Computed values

single W interstitial in the interior of a freestanding, 2% biaxially tensile-strained 2H-WSe2 monolayer by r²SCAN+rVV10 (remark: the same atoms are lower as another defect; not checked against measurements) => binding energy of the free neutral atom to the sheet (positive if bound) 3.96 eV
GaN(11-20) surface without adsorbates, reaction Mg (adatom) + Ga (top layer) → Mg (top layer) + Ga (adatom) (incorporation of an adatom), lateral cell area of 1.14 nm² by r²SCAN+rVV10 (remark: not checked against measurements) => incorporation energy (negative if favorable) -0.78 eV
Bi dopant on the Ba sublattice at the (100)-plane 180° domain wall in tetragonal BaTiO3, SrTiO3-clamped a and b axes, net charge +1 on the defect, crystal coordinates (0, 0, 0) in the non-polar parent cell, defect density on the wall 1 per 65 Å² by HSE06 on r²SCAN+rVV10 geometries (remark: not checked against measurements; the defect partly reverses its neighbours; uncorrected for its images' field, which can attract the wall) => defect-to-DW binding energy (positive means attraction) 0.002 eV, absolute value of the defect energy difference between the two domains 0.000 eV
wurtzite CoO(0001) with 5.7 bridging OH per nm² (a model of cobalt's native oxide), tetrakis(dimethylamido)hafnium adsorbed on a full inhibitor layer of acetylacetone (enol) (bound by Hacac + OH* → C5H7O2* + H2O; 2.8 per nm²), less one molecule per cell,, 1.40 nm² cell by transition-state theory on r²SCAN+rVV10 (remark: not checked against measurements; it binds more strongly between the inhibitors; rates may be too high at low temperature; with estimated vibrations) => log10 of the desorption prefactor of the molecularly adsorbed species in s⁻¹ at 250 °C 19.1
interstitial H in amorphous In-Ga-Zn oxide (In:Ga:Zn = 1:1:2), mean over 5 sites with 1 Ga + 1 Zn around the site by HSE06 (remark: a learned potential made the glass; probably too shallow; leaves out levels buried in the valence band) => ε_occ(H) − E_CBM, q = -1 -2.04 eV
Si(100)-(2×1), with one OH and one H on each dimer, and every OH on the same side of the row, surface Si atom (bonded to O and 2 Si, and to O of the adsorbate; 1.4 Å below the adsorbate-free surface's top heavy atom) beside reacted acetic acid (inserted into a surface Si-Si bond), coverage 0.85 per nm² by r²SCAN+rVV10 (remark: other products may be lower) => Si–O bond length 1.65 angstrom, lower end of the Si–Si bond-length range 2.33 angstrom, largest bond length d(Si–Si) 2.37 angstrom, interatomic distance of the Si-O bond (substrate to adsorbate) 1.66 angstrom
bare Ru(0001), reaction [C5H14NSi]* + Ru(dmpd)2 → dmpd* + [C5H14NSi]Ru(dmpd)* (Ru(dmpd)2 = bis(2,4-dimethylpentadienyl)ruthenium) at a full inhibitor layer of (dimethylamino)trimethylsilane (bound by SiMe3(NMe2) → SiC5H14N* + ½ H2; 1.9 per nm²), 1.57 nm² cell by optB88-vdW//r²SCAN+rVV10 (remark: not checked against measurements; from a constrained structure, not a true saddle) => transition-state level, with the zero of energy at the separated reactants 2.86 eV, activation barrier from the adsorbed state 3.49 eV
(100)-cut slab of θ-Al2O3 (C2/m) with 5 cationic layers and vacuum on both sides, 11.8 x 2.9 x 5.6 Å reference cell for hkl, uncovered surfaces by one-shot HSE06 on r²SCAN+rVV10 orbitals and geometries (remark: this method missed its lab check; the k-mesh can miss a band edge) => ionisation energy from the bulk band edge (face with the higher vacuum level) 10.50 eV, ionization energy from the bulk VBM at the surface with the lower vacuum level 7.88 eV